First-principles data

| formula | system | method | remark | energy relative to the wurtzite phase [meV per formula unit] |
|---|---|---|---|---|
| B3-type AlN with Ga at 83.3% cation-site occupancy | σ = 0, single SQS configuration, Ga40Al8N48 | DFT (r2SCAN) | not checked against measurements | 16.5 |
| GaN:Sc (16.7 cat%), layered hexagonal structure with the layers fixed flat | σ = 0, single SQS configuration, Ga40Sc8N48 | DFT (PBEsol) | not checked against measurements | 315.3 |
| rock salt GaN with Zn on 12.5% of the cation sites and Si on 12.5% of the cation sites | stress-free, one quasi-random Ga36Zn6Si6N48 cell | DFT (r2SCAN) | the same calculation in r2SCAN+rVV10 missed its lab check | 879.8 |
| layered hexagonal Al0.67Sc0.33N alloyed with Zn and Ti (4.17% and 4.17% of the cation sublattice, respectively), flat layers imposed | σ = 0, single SQS configuration, Al28Sc16Ti2Zn2N48 | DFT (r2SCAN) | not checked against measurements | 62.2 |
| layered hexagonal (held flat) GaN with Sc on 50% of the cation sites, with the dopants filling whole columns along c | stress-free, Ga24Sc24N48 cell | DFT-LDA | not checked against measurements | 62.3 |
| zinc blende AlN with Ca on 8.33% of the cation sites and Ge on 8.33% of the cation sites | stress-free, one quasi-random Al40Ca4Ge4N48 cell | DFT (PBEsol) | not checked against measurements | 30.3 |
| B3-type Al0.75Sc0.25N with Y at 8.33% cation-site occupancy | σ = 0, single SQS configuration, Al32Sc12Y4N48 | DFT (r2SCAN) | not checked against measurements | 118.1 |
| layered hexagonal (held flat) Zn0.67Mg0.33O with Ti on 2.08% of the cation sites and compensating vacancies on 2.08% of the cation sites | stress-free, one quasi-random Zn30Mg16TiO48 cell | DFT (PBEsol) | not checked against measurements | 30.7 |
| ZB AlN containing 8.33% zinc and 8.33% zirconium (cation basis) | σ = 0, single SQS configuration, Al40Zn4Zr4N48 | DFT (PBEsol) | not checked against measurements | 36.1 |
| rock salt Al0.75Sc0.25N with Lu on 4.17% of the cation sites | stress-free, one quasi-random Al34Sc12Lu2N48 cell | DFT (PBEsol) | the same calculation in r2SCAN+rVV10 missed its lab check | 88.5 |
| B3-type GaN with Sc at 41.7% cation-site occupancy | σ = 0, single SQS configuration, Ga28Sc20N48 | DFT (r2SCAN) | not checked against measurements | 71.9 |
| layered hexagonal AlN alloyed with Ca and Ta (8.33% and 4.17% of the cation sublattice, respectively), flat layers imposed | σ = 0, single SQS configuration, Al42Ca4Ta2N48 | r2SCAN+rVV10 | not checked against measurements | 186.5 |